Simulation summary

PBEsol gives Al₂B₃In₃P₈ (P222, orthorhombic) ((010) plane strained biaxially by -1%) a reciprocal of the direction-averaged inverse hole effective mass of 0.234 m_e, a strain energy of 1.831 meV per atom and a half-trace of the in-plane stress tensor (compression negative) of -1.569 GPa. PBEsol gives As₂KMg₄P (P4/mmm, tetragonal) (at a pressure of 3 GPa) a reciprocal of the direction-averaged inverse hole effective mass of 0.490 m_e. LDA predicts that Br₄C₆S₄ (P2₁/c, monoclinic) has a reciprocal of the direction-averaged inverse hole effective mass of 1.372 m_e. r2SCAN gives Br₂Sr (R-3m, rhombohedral) a reciprocal of the direction-averaged inverse hole effective mass of 0.974 m_e. LDA gives C₂N₂Se₃ (Pnma, orthorhombic) (at a pressure of 2 GPa) (remark: doubtful) a reciprocal of the direction-averaged inverse hole effective mass of 0.844 m_e. r2SCAN predicts that MoO₆W (P4mm, tetragonal) (uniaxial [110] strain of -0.8%) (remark: doubtful: two programs disagree under PBEsol) has a reciprocal of the direction-averaged inverse hole effective mass of 1.779 m_e. PBEsol gives CKNO (R3m, rhombohedral) (remark: doubtful) a reciprocal of the direction-averaged inverse hole effective mass of 2.592 m_e. PBEsol predicts that CdIn₄P₄S (R3m, rhombohedral) ((0001) plane strained biaxially by +2%) has a reciprocal of the direction-averaged inverse hole effective mass of 0.117 m_e, a strain energy of 7.874 meV per atom and a half-trace of the in-plane stress tensor (compression negative) of 2.485 GPa.